monoclinic Mo<sub>4</sub>Pd<sub>7</sub>Pt (space group C2); SevenNet-0 (machine-learned potential); ΔH<sub>f</sub> -0.18 eV per atom
tetragonal O<sub>8</sub>ScSi<sub>2</sub>Ta (space group I-4), Hf<sub>Sc</sub>, substituted fraction x = 1/4; PBEsol; calculated largest energy gap near the Fermi level 3.496 eV; calculated E<sub>LUMO</sub> − E<sub>HOMO</sub> 0.000 eV
alpha-As<sub>2</sub>Cu<sub>2</sub>O<sub>7</sub>, V<sub>O</sub><sup>0</sup> (site 3 of 4), 44-atom supercell, elemental reference states; PBEsol (remark: not the ground state; doubtful); defect formation enthalpy ΔH<sub>f</sub> 1.44 eV
orthorhombic AsIn<sub>4</sub>PSb<sub>2</sub> (space group Amm2); PET-OMAD-S (machine-learned potential); elastic-constant Debye temperature T<sub>D</sub> 211.9 K
tetragonal N<sub>3</sub>Sc<sub>2</sub>Y (space group P4/nmm), (1 0 0) surface plane, d<sub>slab</sub> = 9.8 Å; r2SCAN; electron affinity 2.32 eV
tetragonal CuGa<sub>4</sub>Rh<sub>3</sub> (space group I4/mmm); PBEsol; bulk modulus B<sub>0</sub> 178 GPa
tetragonal Mo<sub>5</sub>V<sub>3</sub> (space group P4/mmm), Ti<sub>V</sub> (site 1 of 2), substituted fraction x = 1/12; r2SCAN; a 3.090 angstrom; cell length c 12.33 angstrom; average distance from the dopant site to its 8 nearest neighbors 2.697 angstrom; ΔV<sub>atom</sub>/V<sub>atom</sub> 0.548 %
trigonal INaNiO<sub>6</sub> (space group P312), (11-20) surface plane, d<sub>slab</sub> = 7.4 Å; PBEsol; electron affinity 6.32 eV
tetragonal CuMoTi<sub>2</sub> (space group P4/mmm); HSE06 (remark: doubtful: it includes the strain energy of another functional's geometry); ΔH<sub>f</sub> -0.09 eV per atom
trigonal OTiZr (space group P3m1); PBEsol; bulk modulus B<sub>0</sub> 180 GPa
monoclinic Li<sub>2</sub>MgO<sub>4</sub>Ru (space group P2/m), Li<sub>i</sub><sup>0</sup>, 32-atom supercell, elemental reference states; PBEsol (remark: doubtful); defect formation enthalpy ΔH<sub>f</sub> -0.83 eV
rhombohedral Mg<sub>2</sub>Pd<sub>3</sub>Sn<sub>2</sub> (space group R3m); r²SCAN+SOC (remark: doubtful: it includes the strain energy of another functional's geometry); ΔH<sub>f</sub> -0.64 eV per atom
RbSiH3 (space group P21/m), (100) surface, 13.8 Å film; r2SCAN; ionization energy 4.62 eV
Li2MgTiO4 (space group I-4m2), (100) surface, 4.0 Å film; HSEsol; electron affinity 1.45 eV
cubic IrNbNi<sub>4</sub> (space group F-43m), V<sub>Nb</sub><sup>0</sup>, 24-atom supercell, elemental reference states; MACE-MPA-0 (machine-learned potential); defect formation enthalpy ΔH<sub>f</sub> 5.00 eV
Ni8AgCu4Sn3 (space group Pmmm), Co substituting for Ni (next to 2 Ag, 4 Cu, 4 Ni and 2 Sn), 1 in 16; r2SCAN; a 3.842 angstrom; unit cell dimension b 6.926 angstrom; cell length c 7.663 angstrom; average distance from the dopant site to its 12 nearest neighbors 2.616 angstrom; ΔV<sub>atom</sub>/V<sub>atom</sub> -0.119 %